Calculated properties

[r2SCAN-D4/SMD//B3LYP-D4] Si-Si bond cleavage in Si(SiH3)2(OH)-SiH3 (a cluster model of silicon) by F⁻ in aqueous solution, 1 further explicit water, etchant at 1 mol/L, associative path (remark: this method missed its lab check; B3LYP-D4 and ωB97M-V disagree, so the saddle may be misplaced; with so few waters the separated reactants lie too high, so the etchant seems too reactive): Gibbs energy of activation at 25 °C taken as the largest increase from the reactants or any preceding minimum = 39.1 kJ/mol, log10 of the pseudo-first-order Eyring rate constant per bond in s⁻¹ at 25 °C and 1 mol/L etchant = 5.9